DFT results

Mn2Al3Ga3 [C222], -2.4% biaxial strain in the (001) plane | DFT-HSE06 | density of states within about 0.2 eV of the Fermi level: 0.360 states/eV per atom | spin polarisation near the Fermi level: -23.56 % | largest spin moment on one atom: 3.995 μB